- AsTe (No. 225): PBEsol + SOC superconducting temperature at other mu star (0.10) 8.2 K, superconducting temperature at other mu star (0.16) 5.3 K
- TiNb5Ir2 (P-4m2): DFT-r2SCAN superconducting temperature at other mu star (0.10) 0.47 K, superconducting temperature at other mu star (0.16) 0.00 K
- LuNi2Ge2 (I4/mmm): DFT-r2SCAN superconducting temperature at other mu star (0.10) 1.2 K, superconducting temperature at other mu star (0.16) 0.32 K
- Ni2ZnGe (No. 225): DFT-r2SCAN superconducting temperature at other mu star (0.10) 2.6 K, superconducting temperature at other mu star (0.16) 1.1 K
- ScZn12 (No. 139): DFT-r2SCAN superconducting temperature at other mu star (0.10) 0.00 K, superconducting temperature at other mu star (0.16) 0.00 K
- SrPd5Ge2 (Immm): DFT-r2SCAN superconducting temperature at other mu star (0.10) 0.38 K, superconducting temperature at other mu star (0.16) 0.00 K
- C15 LaMg2: DFT-r2SCAN superconducting temperature at other mu star (0.10) 1.5 K, superconducting temperature at other mu star (0.16) 0.57 K
- Hf2In5 (No. 127): DFT-r2SCAN superconducting temperature at other mu star (0.10) 0.00 K, superconducting temperature at other mu star (0.16) 0.00 K
- Mn5Si3-type Zr5Si3: DFT-r2SCAN superconducting temperature at other mu star (0.10) 0.00 K, superconducting temperature at other mu star (0.16) 0.00 K
- Sc4As3Se (No. 65): DFT-r2SCAN superconducting temperature at other mu star (0.10) 0.00 K, superconducting temperature at other mu star (0.16) 0.00 K
- LaMg2AuSn (No. 107): PBEsol + SOC superconducting temperature at other mu star (0.10) 0.00 K, superconducting temperature at other mu star (0.16) 0.00 K
- ScNi4Si (Cmmm): DFT-r2SCAN superconducting temperature at other mu star (0.10) 0.11 K, superconducting temperature at other mu star (0.16) 0.00 K
- ZrRu2 (P63/mmc): DFT-r2SCAN superconducting temperature at other mu star (0.10) 9.5 K, superconducting temperature at other mu star (0.16) 5.9 K
- BaPt3Cu2 (No. 191): DFT-r2SCAN superconducting temperature at other mu star (0.10) 0.00 K, superconducting temperature at other mu star (0.16) 0.00 K
- B19 MoIr (No. 51): PBEsol + SOC superconducting temperature at other mu star (0.10) 1.8 K, superconducting temperature at other mu star (0.16) 0.38 K
- Ir (No. 194): PBEsol + SOC superconducting temperature at other mu star (0.10) 1.7 K, superconducting temperature at other mu star (0.16) 0.39 K
- YPdGa2 (No. 63): DFT-r2SCAN superconducting temperature at other mu star (0.10) 0.36 K, superconducting temperature at other mu star (0.16) 0.00 K
- MoAl12 (No. 204): DFT-r2SCAN superconducting temperature at other mu star (0.10) 0.12 K, superconducting temperature at other mu star (0.16) 0.00 K
- ScRu3C (Pm-3m): DFT-r2SCAN superconducting temperature at other mu star (0.10) 0.00 K, superconducting temperature at other mu star (0.16) 0.00 K
- PdAu2Zn2 (R-3m): PBEsol + SOC superconducting temperature at other mu star (0.10) 0.00 K, superconducting temperature at other mu star (0.16) 0.00 K
- L21 AgAuZn2: PBEsol + SOC superconducting temperature at other mu star (0.10) 0.57 K, superconducting temperature at other mu star (0.16) 0.13 K
- Sr4Rh (No. 64): DFT-r2SCAN superconducting temperature at other mu star (0.10) 0.00 K, superconducting temperature at other mu star (0.16) 0.00 K
- L12 ScIr3 (Pm-3m): DFT-r2SCAN superconducting temperature at other mu star (0.10) 9.3 K, superconducting temperature at other mu star (0.16) 5.9 K
- Zr2SbP (No. 194): PBEsol + SOC superconducting temperature at other mu star (0.10) 0.00 K, superconducting temperature at other mu star (0.16) 0.00 K
- β-Nb2C: DFT-r2SCAN superconducting temperature at other mu star (0.10) 0.28 K, superconducting temperature at other mu star (0.16) 0.00 K
- Sc2Ni3Si (No. 194): DFT-r2SCAN superconducting temperature at other mu star (0.10) 0.00 K, superconducting temperature at other mu star (0.16) 0.00 K
- NiIr2 (Immm): DFT-r2SCAN superconducting temperature at other mu star (0.10) 0.50 K, superconducting temperature at other mu star (0.16) 0.00 K
- BaNi2P4 (Immm): DFT-r2SCAN superconducting temperature at other mu star (0.10) 0.00 K, superconducting temperature at other mu star (0.16) 0.00 K
- BaLaRh4 (No. 216): DFT-r2SCAN superconducting temperature at other mu star (0.10) 1.6 K, superconducting temperature at other mu star (0.16) 0.48 K
- LaYMg2Ag4 (R-3m): DFT-r2SCAN superconducting temperature at other mu star (0.10) 2.6 K, superconducting temperature at other mu star (0.16) 1.4 K
- BaNiSn3 (No. 107): DFT-r2SCAN superconducting temperature at other mu star (0.10) 0.15 K, superconducting temperature at other mu star (0.16) 0.00 K
- BaNi2P2 (No. 139): DFT-r2SCAN superconducting temperature at other mu star (0.10) 4.8 K, superconducting temperature at other mu star (0.16) 2.3 K